Calculations on C15H18Cl2O3 [P-1, No. 2] with r2SCAN+rVV10 yield an energy above the convex hull of 169 meV per atom, a cohesive energy Ec of 4.70 eV per atom and a D_calc of 1.46 g/cm³.
Calculations on Ag2RhY3 [P-3m1, No. 164] with r2SCAN yield an average net Bader charge per Y atom of 1.60 e, an average net Bader charge per Rh atom of -2.08 e and an average net Bader charge per Ag atom of -1.36 e.
Calculations on Pd15Sc4Sn [P4/mmm, No. 123] with r2SCAN yield a Sn 5p orbital occupancy per atom of 2.4 and an occupied Sn 5p band centre relative to EF of -4.32 eV.
Calculations on NbO5Te [P1, No. 1] with r2SCAN shifted to the HSE06 gap yield an E_onset (direct absorption, α = 1/μm) of 3.35 eV, a theoretical absorption onset relative to the band gap of 0.00 eV, an E_onset (direct absorption, α = 10/μm) of 3.70 eV, an optical absorption coefficient for vertical transitions at a wavelength of 589 nm of 0.00 per μm and an ideal PCE at 0.5 μm absorber thickness (direct transitions only) of 1.9 %.
With r2SCAN+rVV10, we obtain for CdMg2Sb2 [P3m1, No. 156] an energy separation between the two highest valence bands of 0.00 eV.
Calculations on BCs3P2 [C2/c, No. 15] with r2SCAN+rVV10 shifted to the HSE06 gap yield a refractive index (589 nm, 51° from c) of 2.13, a nb(589 nm) of 2.14 and a n (λ = 589 nm, E at 31° to a) of 2.96.
With r2SCAN, we obtain for Al2Au4Ca [I4/mmm, No. 139] (remark: metallic, and in good metals electrons carry most of the heat) a ratio of bulk to shear moduli (K/G) of 3.85, a longitudinal speed of sound of 3.67 km s⁻¹, a transverse sound velocity of 1.61 km s⁻¹, an average speed of sound of 1.82 km s⁻¹, a ΘD of 206 K and a glass limit of κ_lat of 0.55 W m⁻¹ K⁻¹.
With HSE06, we obtain for HLiO7P2V [P-1, No. 2] a theoretical Eg^dir of 4.00 eV.
Calculations on Pd2Se3Sn [P-3m1, No. 164] with r2SCAN yield a real part ε1 of the complex permittivity for 633 nm light of 0.01 and an imaginary relative permittivity (2nk) at 633 nm of 26.
Calculations on CaYF5 [C2/c] with r2SCAN yield an energy above the convex hull of 51 meV per atom, a cohesive energy Ec of 5.85 eV per atom and a D_calc of 4.21 g/cm³.
Calculations on CsBeBr3 [C2/m] with r2SCAN+rVV10 yield an n-type DOS effective mass of 0.34 m0, a 300 K effective density of conduction-band states NC of 5e+18 per cm³, a spacing of the two lowest CBs of 0.25 eV, a mh* of 4.2 m0, a mh* (DOS) of 9.1 m0 and a valence band effective density of states Nv at room temperature of 6.9e+20 per cm³.
With r2SCAN, we obtain for Al2Fe4La3 [C2/m, No. 12] an average net Bader charge per La atom of 1.17 e, an average net Bader charge per Fe atom of -1.10 e and an average net Bader charge per Al atom of 0.45 e.